Simulation summary

At the DFT (r2SCAN) level, rhombohedral iron(III) fluoride shows a largest local magnetic moment (spin contribution) of 4.199 μB. Experiment gives it an ordered moment of 4.45 μB (rhombohedral, for Fe, neutron diffraction). At the DFT-LDA level, Ti$_3$MoS$_8$ (P-6m2) shows a calculated bandgap of 0.00 eV. At the PET-OMat-S (machine-learned potential) level, Ba$_3$B$_2$As$_4$ (P2$_1$2$_1$2$_1$) (at 6 GPa) shows an atomic volume of 27.3 Å³ per atom. At the MACE-MPA-0 (machine-learned potential) level, willemite-II silicon nitride ((001) in-plane biaxial strain of -1%) shows an energy relative to the unstrained structure of 2.276 meV atom⁻¹ and a ⟨σ$_∥$⟩ (tension positive) of -3.721 GPa. According to DFT (PBEsol), TaZr$_2$TiO$_8$ (C2/m) has an atomic volume of 12.0 Å³ per atom. At the RPBE level, a 2D sheet of cadmium fluoride (uniaxial strain ε$_{xx}$ = +1.6%, x ∥ shortest lattice vector) shows a calculated bandgap of 3.94 eV. According to PET-MAD-S 1.6 (machine-learned potential), HgPbTe$_2$ (P4/mmm) (remark: without LO-TO splitting) has a top zone-centre optical mode of 91 1/cm. According to DFT (PBE), MgCrO3 (Pm-3m) has an E$_f$ of -1.80 eV/atom. According to DFT (r2SCAN), a 2D sheet of PbSb$_2$Te$_4$ has a VBM depth below vacuum of 5.27 eV. At the MACE-MPA-0 (machine-learned potential) level, RbNaPb2Cl6 (P4/mmm) (at 3 GPa) shows an atomic volume of 32.7 Å³ per atom. At the DFT (r2SCAN) level, ordered Na$_{0.5}$Li$_{0.5}$Sn$_2$As$_2$ (P2/m) ((001) in-plane biaxial strain of -1.6%) shows a first-shell As bond distance (max.) of 3.004 angstrom and a strain perpendicular to the (001) plane of 0.935 %. According to DFT (PBE), Rb2PtF6 (P-3m1) has an E$_f$ of -2.16 eV/atom. According to DFT (PBEsol), alpha-quartz-type beryllium fluoride ((0001) in-plane biaxial strain of +0.75%) has an energy relative to the unstrained structure of -0.206 meV atom⁻¹ and a ⟨σ$_∥$⟩ (tension positive) of 0.339 GPa. According to HSE06@PBE, Zn$_4$HfSiO$_8$ (I-4) has a calculated smallest direct gap of 4.357 eV. According to DFT-LDA, InAlZnO4 (R3m) has a calculated smallest direct gap of 1.826 eV. According to r²SCAN+rVV10, GaB$_3$N$_2$P$_2$ (Cm) has a calculated smallest direct gap of 0.643 eV. At the LAK level, HfNbO4 (R-3m) (under uniaxial strain of +3.6% in the [0001] direction) shows a calculated bandgap of 0.00 eV. According to DFT (r2SCAN), La$_3$Sc (Imm2) (uniaxial [010] strain of -1.2%) (remark: doubtful: the average over energy may be far from the value at the Fermi level itself, and can even change the other way) has an electronic density of states near the Fermi level (within about 0.2 eV) of 1.651 states/eV per atom. At the WC level, titanium dioxide (P6$_2$22) shows a m$_e$* of 1.17 m_e. When TiO2 (anatase, I41/amd) is measured, the electron mass is 1 m_e (approximate). At the DFT (PBEsol) level, ordered AlP$_{0.5}$As$_{0.5}$ (P-4m2) shows a calculated bandgap of 1.12 eV. At the PET-OMAD-S (machine-learned potential) level, Sc4Se3Te3 (C2/m) (remark: doubtful: it includes the strain energy of another functional's geometry) shows an E$_f$ of -1.41 eV/atom. At the DFT (PBE) level, Ba$_2$SrTi$_3$O$_9$ (Pmm2) (uniaxial [001] strain of -2.4%) shows an atomic volume of 12.9 Å³ per atom. According to DFT (PBEsol), ordered Ge$_{1.5}$Si$_{1.5}$N$_4$ (R3) ((0001) in-plane biaxial strain of -2.4%) (remark: doubtful) has an energy relative to the unstrained structure of 20.67 meV atom⁻¹. At the DFT-LDA level, BiSbSTe$_2$ (R3m) ((0001) in-plane biaxial strain of -1.2%) (remark: doubtful) shows a m$_e$* of 0.13 m_e. At the PBE+D3(BJ) level, AgAlH4 (I41/a) (on the lattice of NaAlH4) shows a minimum optical phonon frequency ω$_{min}$ at the Γ point (imaginary modes negative) of -80.97 1/cm. According to PBE+D3(BJ), InGaSeTe (R3m) (+3% biaxial strain in the (0001) plane, other dimensions held) (remark: without LO-TO splitting) has a top zone-centre optical mode of 238 1/cm. According to PBE+D3(BJ), Rb2SeCl3I3 (R3m) has a calculated bandgap of 1.27 eV. According to WC, GaAl2Sb3 (P3m1) has a calculated bandgap of 0.52 eV. At the revPBE level, PbCdTe$_2$ (R3m) shows a calculated smallest direct gap of 1.304 eV. At the DFT (PBEsol) level, K$_3$NaCuCl$_6$ (R-3m) (remark: doubtful: the average over energy may be far from the value at the Fermi level itself, and can even change the other way) shows a degree of spin polarisation around E$_F$ of -56.91 %. At the DFT (PBE) level, YSc$_2$InN$_4$ (I4/mmm) shows a minimum optical phonon frequency ω$_{min}$ at the Γ point (imaginary modes negative) of 47.84 1/cm. At the DFT (r2SCAN) level, FeCo$_2$Pd (P4/mmm) shows an electronic density of states near the Fermi level (within about 0.2 eV) of 0.716 states/eV per atom, a ⟨v$_F$⟩ of 4.088 10⁵ m/s, a degree of spin polarisation around E$_F$ of -65.43 % and a largest local magnetic moment (spin contribution) of 3.068 μB.